Simulation summary

MgIn2Se3S [P1] / DFT (r2SCAN) / mean distance from S to its 3 nearest neighbours 2.481 Å
HfZrPtTe4S2 [Cm, no. 8] / r2SCAN+rVV10 / mean distance from S to its 3 nearest neighbours 2.468 Å / mean distance from Te to its 3 nearest neighbours 2.868 Å
Cu2VTe3S [Cm, no. 8] / r2SCAN+D3(BJ) / mean distance from S to its 3 nearest neighbours 2.215 Å / mean distance from Te to its 3 nearest neighbours 2.543 Å
Hf2Sn2Se3S5 [Cm, no. 8] / r2SCAN+D3(BJ) / mean distance from S to its 3 nearest neighbours 2.562 Å / mean distance from Se to its 3 nearest neighbours 2.677 Å
Pb4Se3S5 [Cm] / DFT (r2SCAN) / mean distance from S to its 3 nearest neighbours 2.697 Å / mean distance from Se to its 3 nearest neighbours 2.810 Å
Ge2Sn2TeSSe2 [Cm, no. 8] / DFT-PBEsol / mean distance from S to its 3 nearest neighbours 2.606 Å / mean distance from Te to its 3 nearest neighbours 2.919 Å
Pb3Sn3Se4S2 [P1, no. 1] / r2SCAN+rVV10 / mean distance from S to its 3 nearest neighbours 2.760 Å
Hf2ZrTe3S2Se [Cm, no. 8] / r2SCAN+D3(BJ) / mean distance from S to its 3 nearest neighbours 2.545 Å / mean distance from Te to its 3 nearest neighbours 2.888 Å
ZnInAlSe2S2 [C2, no. 5] / hybrid DFT (HSE06) / mean distance from S to its 3 nearest neighbours 2.372 Å / mean distance from Se to its 3 nearest neighbours 2.486 Å
Zr3Te3SSe2 [Cm] / r2SCAN+rVV10 / mean distance from S to its 3 nearest neighbours 2.568 Å / mean distance from Te to its 3 nearest neighbours 2.905 Å
Ga4Te3SSe2 [Cm, no. 8] / hybrid DFT (HSE06) / mean distance from S to its 3 nearest neighbours 2.358 Å / mean distance from Te to its 3 nearest neighbours 2.658 Å
K4Cu4Se3S [Imm2] / hybrid DFT (HSE06) / mean distance from S to its 3 nearest neighbours 2.329 Å